According to HSE, the (001) surface of MgMoTeO6 (space group P21212) (ending in 2 O over Mo, from the bulk band edges) has an electron affinity of 4.6 eV.
According to HSE, the (104̄) surface of Ca₂B₂O₅ (calcium pyroborate) (space group P2₁/c) (O-terminated, with 2 O beneath, from the bulk band edges) has an electron affinity of 0.5 eV.
At the HSE level, the (010) surface of Sr₂SnVO₆ (space group P2₁/c) (O-terminated, with O and Sr₂SnVO₂ beneath, from the bulk band edges) shows an electron affinity of 3.7 eV.
In experiments on TiO2 (rutile, P42/mnm), the electron affinity is 4 eV. At the r²SCAN level, the (010) surface of TiO2-II (space group Pbcn) (ending in 2 O over Ti, from the bulk band edges) shows an electron affinity of 4.4 eV.
At the r²SCAN level, the (110) surface of Cu₂MgGeSe₄ (space group I4̄2m) (Se-terminated, with 2 Cu beneath, from the bulk band edges) shows an electron affinity of 5.2 eV.
When Nb2O5 (phase not stated) is measured, the electron affinity is 4.25 eV. At the HSE level, the (100) surface of R-Nb2O5 (space group C2/m) (ending in O over NbO, from the bulk band edges) shows an electron affinity of 4.2 eV.
At the HSE level, the (010) surface of LaMoO₄ (space group C2/c) (terminated by 2 O, with La beneath, from the bulk band edges) shows an electron affinity of 3.8 eV.
According to HSE, the (100) surface of smirnite (Bi₂O₂(TeO₃)) (terminated by 2 O, with Bi beneath, from the bulk band edges) has an electron affinity of 2.9 eV.
According to r2SCAN+U, the (101) surface of Sr₃Fe₂O₅ (space group Immm) (terminated by a half-occupied layer of Sr, with Sr and O beneath, from the bulk band edges) has an electron affinity of 0.4 eV.
According to HSE, the (100) surface of LaSF (space group P4/nmm) (ending in half a plane of LaSF over LaSF, from the bulk band edges) has an electron affinity of 3.7 eV.
At the HSE level, the (111) surface of Pb₃SnTe₄ (space group P4/mmm) (PbTe-terminated, with PbTe and SnTe beneath, from the bulk band edges) shows an electron affinity of 3.6 eV.
At the HSE level, the (11-20) surface of La3MnAlS7 (space group P63) (ending in La over LaS2, from the bulk band edges) shows an electron affinity of 1.7 eV.
At the HSE level, the (110) surface of SiB3 (space group Imma) (ending in B over 2 B, from the bulk band edges) shows an electron affinity of 3.0 eV.
At the HSE level, the (201̄) surface of MnTe₂S₆ (space group C2/m) (terminated by 2 S, with S beneath, from the bulk band edges) shows an electron affinity of 5.6 eV.
At the HSE level, the (010) surface of CuMnInTe₃ (space group Cm) (CuMnInTe₃-terminated, with CuMnInTe₃ beneath, from the bulk band edges) shows an electron affinity of 3.9 eV.
At the HSE level, the (100) surface of SrCu(OH)4·H2O (space group P2/c) (ending in H over H and O, from the bulk band edges) shows an electron affinity of 1.7 eV.
At the r²SCAN level, the (001) surface of AgCuInF6 (space group C2/c) (ending in half a plane of Ag over F, from the bulk band edges) shows an electron affinity of 5.3 eV.
According to HSE, the (001) surface of BaTeSe3 (space group Pnma) (ending in Se over Ba, from the bulk band edges) has an electron affinity of 3.2 eV.
According to r²SCAN, the (110) surface of Ba₂ZnSi₂O₇ (space group C2/c) (O-terminated, with O and Si beneath, from the bulk band edges) has an electron affinity of 1.9 eV.
At the HSE level, the (0001) surface of Ba₄HfRu₃O₁₂ (space group R3̄m) (terminated by 3 O, with Ba and Ru beneath, from the bulk band edges) shows an electron affinity of 4.0 eV.
At the r²SCAN level, the (100) surface of monoclinic Dy2O3 (space group C2/m) (ending in half a plane of O over DyO, from the bulk band edges) (remark: 4f levels left out) shows an electron affinity of 2.0 eV.
According to HSE, the (001) surface of SrFe₃O(PO₄)₃ (space group P2₁/m) (O-terminated, with O and P beneath, from the bulk band edges) has an electron affinity of 5.4 eV.
At the r²SCAN level, the (010) surface of pseudowollastonite (CaSiO3) (space group C2/c) (ending in 2 O over 2 Si, 4 O, 4 Ca, 4 O, 2 Si, 2 O and Ca4Si2O10, from the bulk band edges) shows an electron affinity of 1.1 eV.
According to HSE, the (110) surface of cubic rubidium selenide (Rb₂Se-terminated, with Rb₂Se beneath, from the bulk band edges) has an electron affinity of 1.4 eV.
According to HSE, the (010) surface of C₃₀H₂₈CuN₈O₆S₂ (space group P1̄) (S-terminated, with H beneath, from the bulk band edges) has an electron affinity of 3.9 eV.
At the r²SCAN level, the (100) surface of SrGa₂O₄ (strontium gallate) (space group P2₁/c) (O-terminated, with Sr beneath, from the bulk band edges) shows an electron affinity of 2.5 eV.
According to r²SCAN, the (100) surface of Ba₄Sn₃O₁₀ (space group I4/mmm) (Ba₄Sn₃O₁₀-terminated, with Ba₄Sn₃O₁₀ beneath, from the bulk band edges) has an electron affinity of 2.7 eV.
According to HSE, the (201̄) surface of Zn₂Sn₂AsP₃ (space group C2) (terminated by a half-occupied layer of As, with Sn beneath, from the bulk band edges) has an electron affinity of 3.6 eV.
At the HSE level, the (010) surface of BaVS3 (space group Cc) (ending in S over Ba, from the bulk band edges) shows an electron affinity of 2.9 eV.
According to r²SCAN, the (101̄0) surface of Rb₂NbF₆ (space group P3̄m1) (RbF-terminated, with 2 F beneath, from the bulk band edges) has an electron affinity of 1.5 eV.
At the r2SCAN+U level, the (213̄4) surface of TiNb₃O₆ (space group R3̄) (TiNb₃O₆-terminated, with TiNb₃O₆ beneath, from the bulk band edges) shows an electron affinity of 3.2 eV.
According to HSE, the (110) surface of Ba₈In₈O₁₉ (space group Cm) (Ba-terminated, with O and InO beneath, from the bulk band edges) has an electron affinity of 1.4 eV.